formula & case & functional & remark & result \\
\hline
subsurface O migration toward the Si-terminated (112) surface of tetragonal-phase WSi$_2$ & initial state: most stable site 2.15–4.3 Å deep, final state: most stable subsurface site down to 2.15 Å, moving atom: the most weakly adsorbed of 4 O per cell (4.8 nm⁻²), others remain adsorbed & BEEF-vdW + harmonic transition-state theory on rescaled rev-vdW-DF2 geometries and vibrations & not checked against measurements; a lower route may have been missed & base-10 logarithm of the rate constant in s⁻¹ at 200 °C 5.4; base-10 logarithm of the rate constant in s⁻¹ at 300 °C 6.7; base-10 logarithm of the rate constant in s⁻¹ at 400 °C 7.7 \\
glassy GeSe & reaction Ge-Ge + H2S → Ge-SH + H-Ge of one molecule with one Ge-Ge bond, d(Ge–Ge) = 2.6 Å for a single typical bond, attacked Ge: 3 Se, 1 Ge, leaving Ge: 2 Se, 1 Ge, at 94/103° to the bond & transition-state theory on r2SCAN+rVV10 & not checked against measurements; a learned potential made the glass; other bonds change too; may be several orders of magnitude too high; includes the molecule's move from another atom, where it may react more easily; the attacked bond doesn't fully break; no tunnelling or back reaction & decadic logarithm of the rate coefficient in s⁻¹ for a molecule in the site neighbouring the bond at 25 °C -4.4 \\
B diffusion into the Si-terminated PtSi(011) surface & b < a < c, 1.3 B/nm², surface to ≤ 2.37 Å subsurface, most stable sites & r2SCAN+rVV10 + harmonic transition-state theory on rescaled rev-vdW-DF2 geometries and vibrations & not checked against measurements; metastable, as a structure with a displaced host atom lies lower; a lower route may have been missed; a lower minimum on the outer side makes the barrier from there higher; the saddle leads to a state with a displaced host atom & base-10 logarithm of the rate constant in s⁻¹ at 200 °C -3.0; base-10 logarithm of the rate constant in s⁻¹ at 300 °C -0.2; base-10 logarithm of the rate constant in s⁻¹ at 400 °C 1.8 \\
inward diffusion of fluorine at the Si-terminated (021) surface of C49 TiSi$_2$ & axes a < c < b, 1.2 F atoms/nm², from its most stable site up to 2.37 Å deep to that 2.37 to 4.73 Å deep & rev-vdW-DF2 + harmonic transition-state theory & not checked against measurements; the real surface would probably be partly covered by its own adatoms; a host atom moved far off its site; metastable, as a structure with a displaced host atom lies lower; a lower route may have been missed & base-10 logarithm of the rate constant in s⁻¹ at 200 °C 1.1; base-10 logarithm of the rate constant in s⁻¹ at 300 °C 3.1; base-10 logarithm of the rate constant in s⁻¹ at 400 °C 4.5 \\
O diffusion into the Si-terminated IrSi(011) surface & cell convention b < a < c, the least tightly bound atom in a 10.2 O/nm² overlayer (8 per cell), the others kept adsorbed, most stable site on the surface → most stable site with depth d ≤ 2.15 Å & rev-vdW-DF2 + harmonic transition-state theory & not checked against measurements; the layer reconstructs the surface, and other reconstructions may be lower; a whole plane shifted sideways, so it may depend on the slab's size; the highest saddle may be that of a move along the surface; the saddle leads to a state with a displaced host atom & base-10 logarithm of the rate constant in s⁻¹ at 200 °C -16.3; base-10 logarithm of the rate constant in s⁻¹ at 300 °C -11.1; base-10 logarithm of the rate constant in s⁻¹ at 400 °C -7.5 \\
P migration toward the interior of NiSi at its Ni/Si-terminated (111) facet & b < a < c, 1.3 P/nm², surface to ≤ 2.15 Å subsurface, most stable sites & rev-vdW-DF2 + harmonic transition-state theory & not checked against measurements; the saddle leads to a state with a displaced host atom & base-10 logarithm of the rate constant in s⁻¹ at 200 °C -24.2; base-10 logarithm of the rate constant in s⁻¹ at 300 °C -17.8; base-10 logarithm of the rate constant in s⁻¹ at 400 °C -13.3 \\
outward diffusion of N at the Si/Ti-terminated Ti5Si3(0001) surface & the most weakly bound atom of an adsorbed layer of 10.4 N atoms/nm² (5 per cell), with the others left on the surface, from its most stable site up to 2.15 Å deep to that on the surface & rev-vdW-DF2 + harmonic transition-state theory & not checked against measurements; metastable, as a structure with one of the layer's atoms under the surface lies lower; the highest saddle may be that of a move along the surface; rough, as the saddle is mainly a motion of other atoms & base-10 logarithm of the rate constant in s⁻¹ at 200 °C -26.0; base-10 logarithm of the rate constant in s⁻¹ at 300 °C -19.2; base-10 logarithm of the rate constant in s⁻¹ at 400 °C -14.4 \\
outward diffusion of B at the Ru(10-11) surface & 1.5 B atoms/nm², from its most stable site up to 2.15 Å deep to that on the surface & BEEF-vdW + harmonic transition-state theory on rescaled rev-vdW-DF2 geometries and vibrations & not checked against measurements; a host atom moved far off its site & base-10 logarithm of the rate constant in s⁻¹ at 200 °C 7.8; base-10 logarithm of the rate constant in s⁻¹ at 300 °C 8.8; base-10 logarithm of the rate constant in s⁻¹ at 400 °C 9.4 \\
outward P diffusion at Pd(111) & 1.7 P/nm², most stable site at 2.15–4.3 Å depth → most stable site at depth ≤ 2.15 Å & rev-vdW-DF2 + harmonic transition-state theory & not checked against measurements & base-10 logarithm of the rate constant in s⁻¹ at 200 °C -11.7; base-10 logarithm of the rate constant in s⁻¹ at 300 °C -7.4; base-10 logarithm of the rate constant in s⁻¹ at 400 °C -4.4 \\
outward diffusion of N at the stepped Mo(321) surface & the most weakly bound atom of an adsorbed layer of 5.4 N atoms/nm² (3 per cell), with the others left on the surface, from its most stable site 2.15 to 4.3 Å deep to that up to 2.15 Å deep & BEEF-vdW + harmonic transition-state theory on rescaled rev-vdW-DF2 geometries and vibrations & not checked against measurements; a whole plane shifted sideways, so it may depend on the slab's size & base-10 logarithm of the rate constant in s⁻¹ at 200 °C 1.5; base-10 logarithm of the rate constant in s⁻¹ at 300 °C 3.5; base-10 logarithm of the rate constant in s⁻¹ at 400 °C 4.9 \\
S migration toward the interior of RhAl at its Al/Rh-terminated (110) facet & 1.3 S per nm², inward diffusion, most stable site on the surface to most stable site at 2.15–4.3 Å depth & BEEF-vdW + harmonic transition-state theory on rescaled rev-vdW-DF2 geometries and vibrations & not checked against measurements; the saddle leads to a state with a displaced host atom & base-10 logarithm of the rate constant in s⁻¹ at 200 °C -54.2; base-10 logarithm of the rate constant in s⁻¹ at 300 °C -42.6; base-10 logarithm of the rate constant in s⁻¹ at 400 °C -34.4 \\
glassy Y$_2$Si$_2$O$_7$ & reaction Y-O + NH3 → Y-NH2 + H-O of one molecule with one Y-O bond, one scissile bond of 2.39 Å picked for a low-energy TS, attacked Y centre bearing 8 O, departing O bearing 1 Si and 2 Y at 92° and 112° to the scissile bond & transition-state theory on r2SCAN+rVV10 & not checked against measurements; a learned potential made the glass; other bonds change too; may be several orders of magnitude too high; the search is unsure in glasses with a metal; no tunnelling or back reaction & decadic logarithm of the rate coefficient in s⁻¹ for a molecule in the site neighbouring the bond at 25 °C 6.4; lg r at 25 °C (reaction frequency r per bond in s⁻¹, gas uptake equilibrated at 1 bar) 2.6 \\
glassy GeO$_2$ & reaction Ge-O + HBr → Ge-Br + H-O of one molecule with one Ge-O bond, for one representative 1.76 Å Ge–O bond, attacked Ge coordinated by 4 O, leaving O by 2 Ge, Ge–O–Ge angle 116° & transition-state theory on r2SCAN+rVV10 & not checked against measurements; a learned potential made the glass; may be several orders of magnitude too high; the highest of 2 saddles; rough, as the saddle's unstable mode wasn't resolved; the attacked bond doesn't fully break; no tunnelling or back reaction & decadic logarithm of the rate coefficient in s⁻¹ for a molecule in the site neighbouring the bond at 25 °C 1.4; lg r at 25 °C (reaction frequency r per bond in s⁻¹, gas uptake equilibrated at 1 bar) -5.7 \\
F out-diffusion at the stepped Ir(211) surface & adsorbate density 5.5 F nm⁻² (4/cell), subsurface-to-surface path of the weakest-bound atom between its lowest-energy sites, initial depth up to 2.15 Å, remaining adsorbates on the surface & BEEF-vdW + harmonic transition-state theory on rescaled rev-vdW-DF2 geometries and vibrations & not checked against measurements; a host atom moved far off its site; metastable, as a structure with a displaced host atom lies lower; the saddle leads to a state with a displaced host atom & base-10 logarithm of the rate constant in s⁻¹ at 200 °C 12.1; base-10 logarithm of the rate constant in s⁻¹ at 300 °C 12.3; base-10 logarithm of the rate constant in s⁻¹ at 400 °C 12.3 \\
inward diffusion of fluorine at the Al-terminated (110) face of γ-TiAl & indices of the four-atom cell, the most weakly bound atom of an adsorbed layer of 4.4 F atoms/nm² (3 per cell), with the others left on the surface, from its most stable site on the surface to that up to 2.15 Å deep & rev-vdW-DF2 + harmonic transition-state theory & not checked against measurements; the saddle leads to a state with another adatom moved & base-10 logarithm of the rate constant in s⁻¹ at 200 °C -13.7; base-10 logarithm of the rate constant in s⁻¹ at 300 °C -9.1; base-10 logarithm of the rate constant in s⁻¹ at 400 °C -5.9 \\
F migration toward the interior of CoSi$_2$ at its Co/Si-terminated (110) facet & F at 1.2 at./nm², from its strongest binding site on the surface to its strongest within 2.15 Å below it & RPBE + harmonic transition-state theory on rescaled rev-vdW-DF2 geometries and vibrations & not checked against measurements & base-10 logarithm of the rate constant in s⁻¹ at 200 °C -35.0; base-10 logarithm of the rate constant in s⁻¹ at 300 °C -26.8; base-10 logarithm of the rate constant in s⁻¹ at 400 °C -21.0 \\